At the PBEsol ΔSCF on r2SCAN+rVV10 geometries level, a Ga atom (in Cl2Ga; bonded to 2 Cl, and to 2 O of the surface) of reacted GaCl3 (split into Cl2Ga (on O) and Cl (on Zn)) on amorphous InGaZnO4 surface with OH at an areal density of 6.9 nm⁻² (coverage 0.86 per nm²) (remark: its lab check passed, but had no case like this; one small patch, and a learned potential made the glass; the surface is metastable, as it has a lower form; its calibration, in a metal, may not carry over; other products may be lower) shows a Ga 2p3/2 core-electron binding energy (CEBE) from the adsorbate-free substrate's vacuum level on a scale anchored to one measured line of 1123.12 eV.